Simulation summary

formula & space group & method & remark & energy of formation [eV/atom] \\
\hline
Mg$_{2}$Zn$_{2}$STe$_{3}$ & No. 160 & HSE06 & doubtful: it includes the strain energy of another functional's geometry & -0.82 \\
LaLi5 & F-43m & r2SCAN & - & 0.07 \\
PdInF$_{6}$ & No. 2 & SevenNet-0 (machine-learned potential) & - & -1.81 \\
PbAg$_{2}$GeO$_{4}$ & No. 23 & r2SCAN & - & -1.05 \\